DFT results

gaseous 2-C5F8, name: octafluoro-2-pentyne by binary-encounter-Bethe (BEB) theory on Hartree-Fock orbitals with an ωB97M-V threshold (remark: not checked against measurements) → incident electron energy at maximum ionization cross section 118 eV
gaseous NHiPr, name: isopropylaminyl radical by binary-encounter-Bethe (BEB) theory on Hartree-Fock orbitals with an ωB97M-V threshold (remark: not checked against measurements; its ionization threshold is unsure) → incident electron energy at maximum ionization cross section 79 eV
gaseous HNsBu2, name: di-sec-butylamine by binary-encounter-Bethe (BEB) theory on Hartree-Fock orbitals with an ωB97M-V threshold (remark: not checked against measurements) → incident electron energy at maximum ionization cross section 76 eV
gaseous GeOF, name: fluorooxogermanium by binary-encounter-Bethe (BEB) theory on Hartree-Fock orbitals with an ωB97M-V threshold (remark: not checked against measurements; its ionization threshold is unsure) → incident electron energy at maximum ionization cross section 92 eV
gaseous styrene by binary-encounter-Bethe (BEB) theory on Hartree-Fock orbitals with an ωB97M-V threshold (remark: not checked against measurements) → incident electron energy at maximum ionization cross section 74 eV
gaseous Ph, name: phenyl radical by binary-encounter-Bethe (BEB) theory on Hartree-Fock orbitals with an ωB97M-V threshold (remark: not checked against measurements) → incident electron energy at maximum ionization cross section 74 eV
gaseous tBu-dad, name: 1,4-di-tert-butyl-1,4-diazabutadiene by binary-encounter-Bethe (BEB) theory on Hartree-Fock orbitals with an ωB97M-V threshold (remark: not checked against measurements) → incident electron energy at maximum ionization cross section 78 eV
gaseous SiO, name: silicon monoxide by binary-encounter-Bethe (BEB) theory on Hartree-Fock orbitals with an ωB97M-V threshold (remark: not checked against measurements) → incident electron energy at maximum ionization cross section 74 eV
gaseous c-C3F6, name: hexafluorocyclopropane by binary-encounter-Bethe (BEB) theory on Hartree-Fock orbitals with an ωB97M-V threshold (remark: not checked against measurements) → incident electron energy at maximum ionization cross section 122 eV
gaseous CH3F, name: fluoromethane by binary-encounter-Bethe (BEB) theory on Hartree-Fock orbitals with an ωB97M-V threshold (remark: not checked against measurements) → incident electron energy at maximum ionization cross section 96 eV
gaseous CH2FCH2, name: 2-fluoroethyl radical by binary-encounter-Bethe (BEB) theory on Hartree-Fock orbitals with an ωB97M-V threshold (remark: not checked against measurements) → incident electron energy at maximum ionization cross section 90 eV
gaseous EtSH, name: ethanethiol by binary-encounter-Bethe (BEB) theory on Hartree-Fock orbitals with an ωB97M-V threshold (remark: not checked against measurements) → incident electron energy at maximum ionization cross section 69 eV